DFT results

| formula | symmetry | system | method | remark | result | experimental value |
|---|---|---|---|---|---|---|
| Ba5As3H | P63/mcm | on the lattice of Sr5As3H | LDA | - | hole effective mass (harmonic mean over directions) 0.164 m_0 | - |
| δ-tungsten mononitride | #187 | at 8 GPa | PBEsol | - | lowest ω_opt(Γ) (< 0 if imaginary) 490.7 cm-1 | - |
| B2NP | R3m | +1.5% biaxial strain in the (0001) plane, other dimensions held | PET-OMAD-S (machine-learned potential) | without LO-TO splitting | ω_max(Γ) 978 cm-1 | - |
| Ti2Pt2GeSi | Pmn21 | -0.5% uniaxial strain along [010] | MACE-MPA-0 (machine-learned potential) | - | mean atomic volume 15.4 A^3/atom | - |
| PbCdS2 | #156 | - | PBE | - | hole effective mass (harmonic mean over directions) 0.793 m_0 | - |
| InGaAsSb | #160 | -1% biaxial strain in the (0001) plane | LDA | - | density of electronic states g(E) within roughly 0.2 eV on either side of the Fermi level 0.117 states/eV per atom; strain energy per atom 1.891 meV atom⁻¹; ⟨σ_∥⟩ (tension positive) -1.046 GPa | - |
| PbTiSb2 | #160 | -3.6% uniaxial strain along [0001], other dimensions held | PBE | without LO-TO splitting | ω_max(Γ) 250 cm-1 | - |
| Ti2Cl3I3 | #38 | - | PBE+D3(BJ) | doubtful | density of electronic states g(E) within roughly 0.2 eV on either side of the Fermi level 0.571 states/eV per atom; degree of spin polarisation around E_F 49.65 % | - |
| Nb2CN | Fd-3m | - | vdW-DF | doubtful: it includes the strain energy of another functional's geometry | formation energy from the elements -0.94 eV atom⁻¹ | - |
| Au3Ag2Sn | #12 | -1.5% biaxial strain in the (001) plane | r2SCAN | - | longest Ag–X distance (X = first-shell neighbor) 3.567 Å; relative change in the (001) interplanar spacing 1.672 % | - |
| NiAl2 | #139 | - | PBEsol | - | formation energy from the elements -0.39 eV atom⁻¹ | - |
| Lu2HfSiO7 | #8 | - | SevenNet-0 (machine-learned potential) | - | formation energy from the elements -3.44 eV atom⁻¹ | - |
| ReSTe | - | 2D slab | r2SCAN | doubtful | work function 3.79 eV | - |
| Ni4Ag5Sn3 | #156 | - | vdW-DF2 | - | density of electronic states g(E) within roughly 0.4 eV on either side of the Fermi level 0.519 states/eV per atom | - |
| alpha-quartz silica | #152 | -1.5% biaxial strain in the (0001) plane | vdW-DF-cx | - | m_e* 0.49 m_0 | SiO2 (amorphous): electron mass = 0.5 m_e (film, tunnelling effective mass, thermally grown thin oxide, Fowler-Nordheim tunnelling) |
| HgSn2ZnSe4 | P4/nmm | - | r2SCAN | doubtful | density of electronic states g(E) within roughly 0.4 eV on either side of the Fermi level 0.274 states/eV per atom | - |
| HfTi3O8 | #3 | +2% uniaxial strain along [001] | PBEsol | - | mean atomic volume 10.7 A^3/atom | - |
| Co6PtPd | #123 | on the lattice of Co6PtNi | LDA | - | magnetization M 1.25 μB/atom | - |
| LaVSe4 | #187 | - | r2SCAN+rVV10 | doubtful | electronic DOS g(E_F) 0.547 states/eV per atom | - |
| CdSSe4 | #31 | +1.6% uniaxial strain along [100] | LDA | - | m_e* 0.37 m_0 | - |
| AlBN2 | #156 | at 2 GPa | GW (G0W0@PBE) | - | calculated direct band gap 6.547 eV | - |
| Fe4SbAs | #99 | -1.2% biaxial strain in the (110) plane | PET-OMat-S (machine-learned potential) | - | strain energy per atom 2.446 meV atom⁻¹; ⟨σ_∥⟩ (tension positive) -2.290 GPa | - |
| MgZn3O4 | #25 | - | PBE | without LO-TO splitting | ω_max(Γ) 533 cm-1 | - |
| Cd3Zn4S4Se3 | #160 | - | SevenNet-l3i5+D3(BJ) (machine-learned potential) | - | lowest ω_opt(Γ) (< 0 if imaginary) 16.89 cm-1 | - |